Crystal	Case	Functional	Remark	Result
conversion of surface-bound MoOCl4 and SiH3 into surface-bound MoOCl3 and SiH3Cl on Mo(321)	-	harmonic transition-state theory on r2SCAN+rVV10//rev-vdW-DF2	the same calculation in rev-vdW-DF2 missed its lab check on barriers; only an estimate, as no saddle converged; further bonds break past the saddle	log10 of the forward rate constant in s⁻¹ (200 °C, per site at unit coverages) 5.9; log10 of the forward rate constant in s⁻¹ (300 °C, per site at unit coverages) 7.2; log10 of the forward rate constant in s⁻¹ (400 °C, per site at unit coverages) 8.0; log10 of the backward rate constant in s⁻¹ (300 °C, per site at unit coverages) 8.6
first-formed intermediate in the aqueous reaction of HCl with the GeO2 model cluster Ge(OH)F2-OGe(OH)3 that cleaves the germanium–oxygen bond	3 further explicit waters, etchant at 1 mol/L, its parts already together, associative path; at this point: adduct	B3LYP-D4/C-PCM	-	Ge-O distance (bond to the leaving group) 1.793 Å; Ge-Cl distance (new bond) 2.188 Å; angle between the new bond and the bond to the leaving group 117 degrees
amorphous 1:1:2 indium-gallium-zinc oxide	O atom (bonded to 1 In, 1 Ga and 2 Zn; 2.43 Å from the defect) at an O vacancy (charge +2; the missing O was bonded to 2 In and 2 Zn; nearest metals In at 2.0 Å, Zn at 2.4 Å, In at 2.5 Å, Zn at 3.2 Å and Zn at 3.3 Å)	r2SCAN	not checked against measurements; a learned potential made the glass; includes a lasting rearrangement of the glass; without the cell's charged background, about 0.2 eV higher per unit of positive charge; with the core hole its sign may differ	initial-state O 1s binding-energy shift (relative to its element's mean in the defect-free film) 0.36 eV; initial-state O 1s binding-energy shift (relative to the same atom without the defect) 0.29 eV
interfacial Ta at coincident Mo(110)/w-AlN(000-1) (N-terminated)	one solute atom per 0.84 nm², matched at 6:5 surface cells, rotated by 19.5°, AlN strained by 1.4% and -0.6%	PBEsol	the same calculation in r2SCAN missed its lab check; an idealized interface, with no sites tried inside the AlN; includes a transfer of charge that parted faces wouldn't have	Rice-Wang change in the work of separation per solute atom (negative if embrittling) (solute on the AlN fracture surface) -3.96 eV
amorphous InGaZnO4 (cooled at 270 K/ps)	O atom (bonded to 1 In, 1 Ga and 1 Zn at 1.82 to 2.06 Å), defect-free, quenched sample 3	r2SCAN	such values missed their lab check; a learned potential made the glass	quadrupole coupling C_Q of ¹⁷O -4.87 MHz; field-gradient asymmetry η 0.89
(-111) twin interface in monoclinic ZrO2	-	r2SCAN	may depend on the cell's size	shortest O-O distance 2.42 Å; shortest O-Zr distance 2.00 Å; shortest Zr-Zr distance 3.29 Å
reaction C3H6(g) + e⁻ → CH3CHCH⁻(g) + H(g)	parent molecule: propene	CCSD(T)//ωB97X-D3(BJ)	not checked against measurements	thermochemical threshold energy at 0 K 3.97 eV
OH-terminated amorphous SiO2 (4.1 OH nm⁻²)	reaction Mo(CO)6 → Mo(CO)5* + CO at a full inhibitor layer of 1,2,4-triazole (bound by triazole + OH* → C2H2N3* + H2O; 3.4 per nm²), less one molecule per cell,, 1.45 nm² cell, gas at 10 Pa	transition-state theory on HSE06-D3(BJ)//r2SCAN+rVV10	not checked against measurements; one patch of a glass that a learned potential made; the slab has a lower form; with estimated vibrations	log10 of the rate constant of the reaction from the adsorbed state in s⁻¹ (250 °C) -4.1